PET-OMAD-S (machine-learned potential) run on L10 CuPd [P4/mmm] (remark: doubtful: the cell and its end members may not have kept one structure) finished: mixing energy relative to Pd and Cu in the Fm-3m structure = -105.9 meV/atom